| compound | case | functional | remark | result |
|---|---|---|---|---|
| MoCl4* + Si* → MoCl3* + SiCl* step on the (321) surface of Mo | - | harmonic transition-state theory on rev-vdW-DF2 | this method missed its lab check on barriers; close to its periodic image, so may depend on the cell's size; a reactant or product has no intact minimum | log10(kf/s⁻¹) at 200 °C, per site at unit coverages -2.6; log10(kf/s⁻¹) at 300 °C, per site at unit coverages 0.0; log10(kf/s⁻¹) at 400 °C, per site at unit coverages 1.8 |
| reaction Ru(CH2CHCHCH2)(PhEt)* + O* → Ru(CH2CHCHCH2)* + cyclo[C(CH2CH3)CH(O)CHCHCHCH]* on Ru(10-15) | PhEt: ethylbenzene | harmonic transition-state theory on rev-vdW-DF2 | this method missed its lab check on barriers; the path may rise further; a much lower path may exist; only an estimate, as no saddle converged | log10(kf/s⁻¹) at 200 °C, per site at unit coverages -23.1; log10(kf/s⁻¹) at 300 °C, per site at unit coverages -17.4; log10(kf/s⁻¹) at 400 °C, per site at unit coverages -13.3; log10 of the reverse rate constant in s⁻¹ at 300 °C, per site at unit coverages -16.6 |
| the reaction HF* + O* → OH* + F* on Rh(211) | - | harmonic transition-state theory on optB88-vdW//rev-vdW-DF2 | the same calculation in rev-vdW-DF2 missed its lab check on barriers; a lower minimum lies just before the saddle | log10(kf/s⁻¹) at 200 °C, per site at unit coverages 12.6; log10(kf/s⁻¹) at 300 °C, per site at unit coverages 12.3; log10(kf/s⁻¹) at 400 °C, per site at unit coverages 12.1 |
| BF(a) → B(a) + F(a) dissociation step on the Ir(111) facet | - | harmonic transition-state theory on optB88-vdW//rev-vdW-DF2 | the same calculation in rev-vdW-DF2 missed its lab check on barriers | 200 °C forward rate constant, log10(k/s⁻¹) -15.5; 300 °C forward rate constant, log10(k/s⁻¹) -10.5; 400 °C forward rate constant, log10(k/s⁻¹) -7.1; log10 of the reverse rate constant in s⁻¹ at 300 °C, per site at unit coverages 8.2 |